| crystal | symmetry | case | theory | remark | formation energy (EF = Eg/2) [eV] |
|---|---|---|---|---|---|
| Al3BC3 | P63cm | Co on Al's site, site 6c at 0.35 0 0.89, in the growth that favours it most | r2SCAN with HSE06 band edges | - | 3.04 |
| rocksalt CaSe | - | Mg_Ca, in the growth environment that most promotes this defect | r2SCAN+rVV10 with HSE06 band edges | - | 0.27 |
| C9H7AgN2 | No. 4 | V_C, Wyckoff position 2a at (0.43, 0.62, 0.99), chemical potentials set by the host's decomposition phases | r2SCAN+rVV10 with HSE06 band edges | - | 0.71 |
| antiperovskite Ca3BiN | Pm-3m | O on Bi's site, in the growth that favours it most | r2SCAN with HSE06 band edges | - | 2.53 |
| ThOSe | No. 129 | Y_Th, in the growth environment that most promotes this defect | r2SCAN with HSE06 band edges | - | -0.06 |
| LiBO2 | No. 122 | V_O, in the growth environment that most promotes this defect | r2SCAN with HSE06 band edges | further charges may be stable | 2.55 |
| Sr2Ti3O8 | No. 12 | La_Sr, in the growth environment that most promotes this defect | r2SCAN with HSE06 band edges | further charges may be stable | -1.45 |
| Ge2SiAs3 | No. 12 | S_As, 4i site at (0.34, 0, 0.33), under the growth conditions most favorable for the defect | r2SCAN+rVV10 with HSE06 band edges | - | 1.22 |
| CaAl2SiO6 | Cc | Mg on Al's site, site 4a at 0.01 0.41 0.52, in the growth that favours it most | r2SCAN with HSE06 band edges | - | -0.22 |
| InSbS3 | No. 62 | V_In, in the growth environment that most promotes this defect | r2SCAN+rVV10 with HSE06 band edges | further charges may be stable | 1.50 |
| chalcopyrite CdSiSb2 | - | Ni_Cd, in the growth environment that most promotes this defect | r2SCAN+rVV10 with HSE06 band edges | - | 1.65 |
| H-type La2Si2O7 | - | C_O, 2i site at (0.3, 0.9, 0.98), under the growth conditions most favorable for the defect | r2SCAN with HSE06 band edges | further charges may be stable | 3.53 |